Simulation summary

Task: estimate the r2SCAN result for AsNaO5Ti in #14.
Answer: formation energy -2.3 eV/atom

Q: What does HSEsol give for AuS2Tl in #47?
A: The formation energy is -0.2 eV/atom.

Task: estimate the r2SCAN result for Pt6Al2Si in P-62m.
Answer: formation energy -0.8 eV/atom

Q: What does r2SCAN+rVV10 give for FeO3Sb in #54?
A: The formation energy is -1.5 eV/atom.

Q: What does PBE give for B11 TiAu in P4/nmm?
A: The formation energy is -0.4 eV/atom.

Task: estimate the r2SCAN result for GePtSr in #198.
Answer: formation energy -1.0 eV/atom

Task: estimate the r2SCAN result for RbLi3TiO4 in P-1.
Answer: formation energy -2.5 eV/atom

Task: estimate the r2SCAN+rVV10 result for O6ScSn2Ta in #160.
Answer: formation energy -2.6 eV/atom